Simulation summary

* tetragonal Cu1 Fr5 O2 Te1 (P4/mmm), -3% biaxial strain parallel to (110), zero out-of-plane strain: r²SCAN (remark: without LO-TO splitting) ω_max(Γ) 633 1/cm
* rhombohedral Hf1 Nb4 (R-3m): r²SCAN+SOC atomic volume 18.7 Å3/atom
* Ta2RuRh (Fm-3m): DFT-LDA DOS within ~0.2 eV of E_F 1.483 states/eV per atom, average Fermi velocity 3.274 10⁵ m/s
* trigonal C2 Hf1 Si1 (P3m1), -1% strain applied along the [0001] axis: PBEsol on HSE06 bands+SOC electron mobility along the stress direction at room temperature 137.3 cm² V⁻¹ s⁻¹, one-third of the trace of the hole mobility tensor at room temperature 12.61 cm² V⁻¹ s⁻¹, hole mobility parallel to the applied stress at room temperature 10.86 cm² V⁻¹ s⁻¹, mean hole mobility transverse to the applied stress at room temperature 13.48 cm² V⁻¹ s⁻¹
* monoclinic Br3 Co1 (C2/m), with the lattice vectors of RhBr3: r²SCAN+rVV10 calculated smallest direct gap 1.367 eV
* cubic Hf1 O4 Zn2 (Fd-3m): RS-DDH calculated bandgap 4.99 eV
* rhombohedral ordered CdBe2S2.5Se0.5 (R3m): r²SCAN calculated smallest direct gap 2.330 eV
* monoclinic Ag1 Au1 Ta10 (C2/m): r²SCAN-L atomic volume 18.0 Å3/atom